Computed values

a-InGaZnO4 cooled at a rate of 270 × 10¹² K/s, In atom (neighbours O at 2.07, 2.10, 2.16 and 2.17 Å; H at 1.78 Å; nearest metal Zn at 3.14 Å; 1.78 Å from the defect) at an O vacancy holding one H (charge +1; as H on metal; the missing O was bonded to 2 In, 1 Ga and 1 Zn; nearest metals In at 2.0 Å, Zn at 2.2 Å, In at 2.8 Å, Ga at 3.3 Å and Ga at 3.5 Å)
functional: HSE06 on r2SCAN geometries
remark: such values missed their lab check, which had only other elements; a learned potential made the glass; includes a lasting rearrangement of the glass; the sign means little, as η is near 1
quadrupole coupling C_Q of ¹¹⁵In: -253 MHz
field-gradient asymmetry η: 0.99

regular-density glassy SiO2 (structure created by bond switching), one NH3 molecule, at the transition state in the bottleneck of one simulation cell, within a ring of 9 Si and 9 O, centered 2.46 Å from the nearest atom of the unperturbed glass, shortest contact H···O 2.33 Å
functional: r2SCAN+rVV10
remark: the glass is a bond-switching model
Bader charge of the molecule: 0.02 e
longest bond length in the molecule: 1.019 Å
largest displacement of an atom of the glass: 0.31 Å
strain energy of the glass: 0.23 eV

tetragonal (P42/nmc) ZrO2 with Sm on 12.5% of the cation sites and compensating vacancies on 3.12% of the O sites, stress-free, one quasi-random Zr28Sm4O62 cell
functional: HSE
remark: not checked against measurements; the tetragonal cell is distorted, and is tetragonal only on average
shortest edge of the pseudocubic cell: 5.146 Å
middle edge of the pseudocubic cell: 5.147 Å
longest edge of the pseudocubic cell: 5.174 Å

Si-terminated IrSi(011) slab (axes b < a < c) carrying adsorbed Ir(CH2CCH2)
functional: RPBE//rev-vdW-DF2
remark: the same calculation in rev-vdW-DF2 missed its lab check
formation energy (against Ir(s), CH4(g) and H2(g)): 4.36 eV

gas-phase EI fragmentation IrCl3 + e⁻ → [IrCl2]⁺ + Cl + 2e⁻
functional: r2SCAN-D4//ωB97X-D3(BJ)
remark: not checked against measurements
thermochemical threshold energy at 0 K: 12.45 eV

cleavage of chlorine from surface-bound RuCl(CO)3, with Ru(CO)3 and Cl both staying adsorbed, on RuAl(100) terminated by aluminum
functional: optB88-vdW//rev-vdW-DF2
remark: this method puts whole depositions too far uphill
reaction energy (each species adsorbed separately): -1.36 eV

gas-phase reaction LaH3 → LaH2 + H
functional: r2SCAN-D4//PBE0-D3(BJ)
remark: not checked against measurements
bond dissociation enthalpy at 298 K: 281.4 kJ/mol

(Y,Ga):ZrO2, tetragonal P42/nmc, 6.25% Y plus 6.25% Ga cation-site substitution with compensating vacancies on 3.12% of O sites, relaxed lattice parameters and positions (zero stress), one Zr28Y2Ga2O62 SQS, no configurational averaging
functional: HSE06 on r2SCAN+rVV10 geometries
remark: not checked against measurements
highest filled level relative to the polar Pca21 phase's (aligned at the anions): -0.12 eV
lowest empty level relative to the polar Pca21 phase's (aligned at the anions): 0.28 eV